Calculated properties

Compound	Space group	System	Method	Remark	Result
nickel monosilicide	Pnma	H_i, structure type: MnP, supercell size: 96 sites	r2SCAN	-	highest principal value of the elastic dipole tensor 4.8 eV
H_i near the interfaces of the HfO2/SiO2/Si(110) stack	-	1.2 Å into the Si from interface 1, the upper (110) face of Si against SiO2, bonded to 1 O at charge +1, bonded to 1 Si at charge -1	HSE06	one site in one model; its depth differs with its charge	net spin moment (charge state -1) 0.00 μB; length of the H atom's shortest bond, to Si (charge state -1) 1.507 Å; intrinsic atomic orbital (IAO) charge of the H atom (charge state -1) -0.17 e
aluminum nitride	-	(B_Al + Ge_Al) complex, charge +1, atom: N with 1 B at 1.78 Å, 1 Ge at 1.91 Å and 2 Al at 1.96 Å, 1.8 Å from the defect	PBEsol ΔSCF on r2SCAN geometries	such values missed their lab check	core-level N 1s binding-energy shift (relative to the perfect crystal) 1.30 eV
one sulfur atom on suspended graphene containing a single carbon vacancy	-	-	r2SCAN+rVV10	barely checked against measurements	energy relative to an adatom on the pristine sheet (at its deepest site) -6.56 eV
W(110) surface, no adsorbates or surface termination groups	-	reaction MoO2Cl2 → MoOCl2* + O* (dissociative adsorption), lateral cell area of 1.13 nm²	rev-vdW-DF2//r2SCAN+rVV10	r2SCAN+rVV10 missed its lab check on barriers; a barrierless path may exist; a higher saddle may lie on the way; a lower path may exist; a structure isn't fully relaxed; the saddle covers only a later part of the step; the saddle covers only part of the step	reverse barrier 0.15 eV
polar orthorhombic (Pca21) Hf0.25Zr0.75O2 with Mg on 3.12% of the cation sites and compensating vacancies on 1.56% of the O sites	-	stress-free, one quasi-random Zr24Hf7MgO63 cell	r2SCAN+rVV10	-	density 6.883 g/cm³; effective polar phonon frequency 304 cm-1
a Si vacancy with added H near the interface of SiO2 on Si(001) (model 3)	-	3.4 Å into the Si from interface 1	HISS	one site in one model; includes a wider rearrangement of the stack; its rebonding leaves an atom further out short of a bond; the same calculation in HSE06 missed its lab check	transition level above valence band of Si (+1/0) 0.39 eV; transition level above valence band of Si (0/-1) 1.16 eV
clean TiO2-terminated (001) surface of tetragonal SrTiO3	-	etch step PF3(g) → F (on 1 Ti) + PF2 (on 1 O and 1 Ti) (PF3 breaking its P-F bond), A = 1.21 nm² per surface cell	rev-vdW-DF2//r2SCAN+rVV10	not checked against measurements	adsorption energy before reaction (negative if bound) -0.48 eV; reaction energy (from the separated reactants to the product) -1.87 eV
amorphous Ga-Zn-O with Ga:Zn = 1:2	-	Zn atom (bonded to 4 O; 3.73 Å from the defect) at an O vacancy with one H 3.9 Å away (charge -1; as H on metal; the missing O was bonded to 1 Ga and 3 Zn; the metals nearest to the vacant site are Zn at 1.5 Å, Zn at 1.6 Å, Zn at 1.8 Å, Zn at 2.0 Å and Zn at 3.3 Å)	r2SCAN	not checked against measurements; a learned potential made the glass; metals trap two of the electrons, and in HSE06 such forms are almost never as stable as charge +1; without the cell's charged background, about 0.2 eV higher per unit of positive charge; with the core hole its sign may differ	initial-state Zn 1s binding-energy shift (relative to its element's mean in the defect-free film) -0.19 eV; initial-state Zn 1s binding-energy shift (relative to the same atom without the defect) -0.31 eV
dissociation of adsorbed OH into H and O on the mixed Al/Rh-terminated (110) surface of RhAl at a precoverage of 8.9 O per nm²	-	lateral cell area: 1.01 nm²	harmonic transition-state theory on RPBE//rev-vdW-DF2	the surface itself rearranges; the barrier may be too high, as the path starts above the reactants' lowest state; the layer rearranges into a higher form than its reference, and a lower one may exist; may include a further rebuilding of the surface	log10 of the forward rate constant in s⁻¹ (200 °C) -5.1; log10 of the forward rate constant in s⁻¹ (300 °C) -2.1; log10 of the forward rate constant in s⁻¹ (400 °C) 0.1
one F atom on free-standing monolayer h-BN with a single B vacancy whose 3 rim atoms are replaced by O	-	-	transition-state theory on RPBE-D3(0) on r2SCAN+rVV10 geometries	not checked against measurements; bonds of the sheet break open; rough, by a factor of ten or more; no tunnelling	log10 of the rate of crossing the barrier through the sheet in s⁻¹ (from where it lands, 25 °C) -15.8; log10 of the rate of crossing the barrier through the sheet in s⁻¹ (from where it lands, 400 °C) 0.0
mono-H-terminated Ge(111), one H per top-layer Ge	-	etch step (*Ge)3GeBr + HCl(g) → (*Ge)2GeBrCl + *GeH (HCl breaking the Ge-Ge back bond), A = 1.25 nm² per surface cell	transition-state theory on rev-vdW-DF2//r2SCAN+rVV10	r2SCAN+rVV10 missed its lab check on barriers	log10 of the rate of crossing the barrier in s⁻¹ (from the gas at 1 Torr, per free site, 25 °C) -25.7; log10 of the rate of crossing the barrier in s⁻¹ (from the gas at 1 Torr, per free site, 250 °C) -13.4; log10 of the rate of crossing the barrier in s⁻¹ (from the gas at 1 Torr, per free site, 600 °C) -6.8; log10 of the rate constant of crossing the barrier in s⁻¹ (from the adsorbed state, 25 °C) -19.7; log10 of the rate constant of crossing the barrier in s⁻¹ (from the adsorbed state, 250 °C) -6.2
bare CoSi2(111) slab whose topmost trilayer is Si–Co–Si	-	surface Co atom (bonded to 7 Si, and to Al of the adsorbate; 0.6 Å below the adsorbate-free surface's top heavy atom) beside intact adsorbed Al(NMe2)3, θ = 0.91 nm⁻²	r2SCAN on r2SCAN+rVV10 geometries	-	Bader charge of Co (ground state) -1.62 e; Bader charge of Co (with the core hole, counting its charge) -1.26 e
α-cristobalite SiO2(101) with 4.9 single silanols per nm²	-	band of the Si-O stretch of O bonded to Hf and Si (mixed with the Hf-O stretch of O bonded to Hf and Si; one mode per cell) at the reacting site before the step O-HfI3* + H2O → O-HfI2(OH)* + HI (earlier: HfI4 binds at O-H and loses I as HI), 1.6 nm² cell	rev-vdW-DF2	not checked against measurements	infrared intensity (per cell, field normal to the surface) 380 km/mol
Si0.5Ge0.5(100)-(2×1), with one Cl on each dimer atom	-	etch step (*Si)SiCl3 → *SiCl + SiCl2(g) (SiCl2 leaving; once the site has reacted with 2 Cl2), at the Si that starts bonded to Cl at 2.05, Cl at 2.05, Cl at 2.06 and Si at 2.46 Å, whose 2.06 Å bond breaks, whose 2.46 Å bond breaks, 1.22 nm² cell	r2SCAN+rVV10	this method missed its lab check on barriers; includes the strain of a crowded layer; one random arrangement of the alloy	activation barrier 0.82 eV; overall barrier (largest rise from any state to a later one, desorption included) 1.07 eV
CH3CH2OH* → CH2CH2OH* + H* on EtCp-precovered Ir(111) (1.9 EtCp/nm²)	-	lateral cell area: 1.61 nm²	harmonic transition-state theory on RPBE//rev-vdW-DF2	any barrier to entering the layer is left out	log10 of the reaction probability per collision from the gas (300 °C, if the layer doesn't block it) -15.5